Computed values

Q: What does r2SCAN+U give for Rh2O3(II)-type Fe<sub>2</sub>O<sub>3</sub>?
A: The Δa/a (%) per 1% ΔV/V is 0.34, the percentage b-axis strain at 1% volumetric strain is 0.31 and the percent c-axis strain at 1% volumetric strain is 0.35.

Q: What does r2SCAN meta-GGA give for kotoite-type Cd<sub>3</sub>(BO<sub>3</sub>)<sub>2</sub> (at 600 K)?
A: The size of cubic forces relative to harmonic forces in per cent for classical thermal motion is 21, the percentage contribution of four-phonon processes to the scattering of heat-carrying phonons is 15 and the wave-like tunneling share of κ<sub>L</sub> in percent is 24.